[r²SCAN+rVV10] amorphous InGaZnO4, one Kr atom, at one cell's bottleneck, in a ring of 3 Ga, 2 In, 1 Zn and 6 O atoms, centred 0.95 Å from the nearest atom of the undisturbed glass, closest contact Kr to Zn 2.45 Å, at the transition state (remark: a learned potential made the glass; bonds of the glass change; one of the path's saddles is unconfirmed, so the barrier may be too low; a lower path may be missing): Bader charge of Kr = 0.02 e, largest displacement of an atom of the glass = 1.57 Å, strain energy of the glass = 2.74 eV